formula; system; method; remark; result
gaseous MnCp(CO)(SMe2); name: carbonyl(cyclopentadienyl)(dimethyl sulfide)manganese; B2GP-PLYP-D3(BJ)//ωB97X-D3(BJ); "not checked against measurements; spin-contaminated"; ionisation energy (vertical) 5.69 eV
gaseous InBr3(OMe2); name: tribromo(dimethyl ether)indium; CCSD(T)//ωB97X-D3(BJ); not checked against measurements; "ionisation energy (vertical) 10.28 eV; adiabatic ionization energy 9.51 eV; vertical electron affinity 0.40 eV; AEA (anion consists of loosely bound fragments) 1.62 eV; anion vertical detachment energy (anion consists of loosely bound fragments) 3.49 eV"
gaseous YCl2(NEtMe); name: dichloro(ethylmethylamido)yttrium; CCSD(T)//ωB97X-D3(BJ); not checked against measurements; "ionisation energy (vertical) 8.57 eV; IP_ad (cation rearranges during geometry optimization) 7.81 eV; vertical electron affinity 0.88 eV; adiabatic electron affinity 1.07 eV; anion VDE 1.25 eV"
gaseous FeF2(CO)4; name: tetracarbonyldifluoroiron; r2SCAN-D4//ωB97X-D3(BJ); "not checked against measurements; a ground state's spin is unsure; this method's vertical and adiabatic electronic energies are in an impossible order, so at least one is poor; a species has a lower, looser form"; "ionisation energy (vertical) 9.32 eV; adiabatic ionization energy 9.43 eV"
gaseous Mo(SiH3)F5; name: pentafluoro(silyl)molybdenum; CCSD(T)//ωB97X-D3(BJ); not checked against measurements; "ionisation energy (vertical) 10.75 eV; IP_ad (cation rearranges during geometry optimization) 6.73 eV; vertical electron affinity 2.85 eV; adiabatic electron affinity 3.63 eV; anion VDE 4.27 eV"
gaseous WO2(OtBu)2; name: bis(tert-butoxo)dioxotungsten; B2GP-PLYP-D3(BJ)//ωB97X-D3(BJ); "not checked against measurements; spin-contaminated"; ionisation energy (vertical) 10.54 eV
gaseous GeCl3(OSiH3); name: trichloro(siloxy)germane; CCSD(T)//ωB97X-D3(BJ); not checked against measurements; "ionisation energy (vertical) 11.73 eV; vertical electron affinity 0.23 eV; adiabatic electron affinity 1.62 eV; anion VDE 3.50 eV"